With r²SCAN, we obtain for Co8Hf (space group I4/mmm, tetragonal) a ΔHf of -0.01 eV/atom.
Calculations on AlFeSr2O5 (space group Ima2, orthorhombic) with r²SCAN+U yield a ΔHf of -2.83 eV/atom.
With r²SCAN, we obtain for Mn2LuSiC (space group Cmcm, orthorhombic) a ΔHf of -0.50 eV/atom.
With r²SCAN, we obtain for K2BaWO5 (space group Imm2) a ΔHf of -2.48 eV/atom.
Calculations on CuLuO2 (space group P6_3/mmc, hexagonal) with PBE yield a ΔHf of -2.34 eV/atom.
With HSEsol, we obtain for PdK2Se2 (space group Immm, orthorhombic) a ΔHf of -1.06 eV/atom.
With PBEsol, we obtain for Cr2FeSe5 (space group Cmcm, orthorhombic) a ΔHf of -0.41 eV/atom.
With PBE, we obtain for Ruddlesden-Popper Mn2Sr3O7 a ΔHf of -2.38 eV/atom.
Calculations on ZnTi6Te (space group Pm-3, cubic) with r²SCAN yield a ΔHf of -0.24 eV/atom.
Calculations on RbCuCrS3 (space group Cmcm) with r²SCAN yield a ΔHf of -0.90 eV/atom.
Calculations on U2CrN3 (space group Immm, orthorhombic) (non-spin-polarized) with r²SCAN yield a ΔHf of -1.22 eV/atom.
With r²SCAN, we obtain for OsTh5As4 (space group P4/nmm, tetragonal) a ΔHf of -1.32 eV/atom.